{"formula": "MgZn2O3", "sg": "Cm, #8", "xc": "MACE-MPA-0+D3(BJ) (machine-learned potential)", "relative energy vs. the Cmc21 ordering with 56% heteroatomic pairs [meV atom⁻¹]": 1.922}